DD-PBE0 on HSE06 geometries run on 4H-silicon carbide, Sc-O pair (Sc_Si–O_i), 4H polytype, charge 0, spin 1/2, on the quasi-cubic site of Si, about Cs symmetry, nucleus: Si with 1 O at 1.66 Å and 3 C at 1.84 to 1.86 Å, 2.66 Å from the atom with the most spin (remark: the isotropic part lacks core polarization) finished: A_iso(²⁹Si) = -34.2 MHz, ²⁹Si anisotropic HFCC A_aniso (A∥ = A_iso + 2A_aniso) = -4.54 MHz